First-principles data

monoclinic sodium aluminium diphosphate in P2₁/c; r²SCAN+rVV10; static dielectric constant: 9
fluorite-type barium chloride; r²SCAN+rVV10; static dielectric constant: 7 [experimental value: BaCl2 (Pnma): static permittivity = 9.81 (298 K)]
BaSbO3 in R-3; r2SCAN; static dielectric constant: 50
NbS2Cl2 in C2/m; r²SCAN+rVV10; static dielectric constant: 6
hexagonal SrZrN₂ in P6₃/mmc; r2SCAN; static dielectric constant: 90
Y2BiPa3O12 in Cmmm; r2SCAN; static dielectric constant: 29
orthorhombic LiCaSb in Pnma; r²SCAN+rVV10; static dielectric constant: 16
tetragonal Ba₄PtS₃ in P4/mmm; r2SCAN; static dielectric constant: 15
tetragonal CaGeN₂ in I4̄2d; r2SCAN; static dielectric constant: 15
SrAlTcO6 in P312; r2SCAN; static dielectric constant: 22
cubic Cu₄TiSe₄ in P4̄3m; r2SCAN; static dielectric constant: 11
monoclinic Rb₃TaO₄ in C2; r2SCAN; static dielectric constant: 6